First-principles data

Compound	Symmetry	System	Functional	Remark	Result
V2TaTiGe2	P4mm	Pb_Ta, 1/4 substitution	hybrid DFT (HSE06)	-	DOS within ~0.4 eV of E_F 0.396 states/eV per atom
Cu2NpGe2	I4/mmm	Ni_Cu, 1/10 substitution	DFT-LDA	-	DOS within ~0.4 eV of E_F 1.582 states/eV per atom; spin polarization near the Fermi level 81.42 %; total magnetic moment per cell 18.85 μB; largest on-site spin moment 3.511 μB
Hf4SSe3Te4	Pm	neutral Hf vacancy (site 2 of 4), 24-atom cell	HSE03	doubtful: the cell, or its vacuum, may be too small for this result	DOS within ~0.4 eV of E_F 0.257 states/eV per atom
Ga6ZrMg	P4/mmm	Vac_Zr (q = 0), 32-atom host supercell	r2SCAN+SOC	-	DOS within ~0.4 eV of E_F 0.359 states/eV per atom
Pt4SSe5Te2	P1	Pt_Te (q = 0) (site 1 of 2), 24-atom host supercell	r2SCAN+rVV10	-	DOS within ~0.4 eV of E_F 0.222 states/eV per atom
Hg3Sr	P63/mmc	-	DFT (r2SCAN)	-	DOS within ~0.4 eV of E_F 0.476 states/eV per atom
CoFeMn3Ge3	P6322	-	DFT (PBEsol)	-	DOS within ~0.4 eV of E_F 0.911 states/eV per atom; spin polarization near the Fermi level -47.36 %; largest on-site spin moment 2.838 μB; mixing energy relative to Mn3Fe2Ge3 and Mn3Co2Ge3 in the P63/mcm structure 17.19 meV atom⁻¹
Ni2PtFe3	Pmma	-	hybrid DFT (HSE06)	-	DOS within ~0.4 eV of E_F 0.436 states/eV per atom; spin polarization near the Fermi level -48.10 %; largest on-site spin moment 3.379 μB